Computed values

crystal & space group & method & remark & energy of mixing from CsZnBP2O8 and CsZnBAs2O8 in the P-1 structure [meV/atom] \\
\hline
Cs$_2$Zn$_2$B$_2$AsP$_3$O$_{16}$ & P1 & PBE & doubtful: it includes the strain energy of another functional's geometry & 1.804 \\